Simulation summary

r2SCAN run on Cs2AgF4(001) surface (I4/mmm), 7.4 Å thick film finished: work function = 4.33 eV
WC run on AuIn2, (110)-oriented film, thickness ~9 Å, Pt replacing the outermost Au atoms finished: work function = 4.35 eV
LDA run on HfVS4 (P2/m), sheet, 1 layer finished: work function = 5.99 eV
LDA run on PdTa2S3Se3 (Cm), nanosheet, N = 2 layers (remark: doubtful) finished: work function = 5.70 eV
PBE+D3 run on rock-salt ZnO(110) surface, 9.2 Å thick film finished: work function = 5.27 eV; vs observed: ZnO (P63mc): work function = 4.3 eV (approximate, electron transport layer)
PBE run on galena (PbS) (Fm-3m), (110) surface, 10.4 Å film (remark: doubtful) finished: work function = 4.06 eV; vs observed: PbS (Fm-3m): work function = 4.8 eV
LDA run on Ta2SSe3 (R3m), sheet, 1 layer finished: work function = 5.77 eV
PBE run on Ge3Si3P4As2, As-site S (next to 2 Ge and 1 Si) in a sheet, with 16.7% sulfur (remark: doubtful) finished: work function = 3.87 eV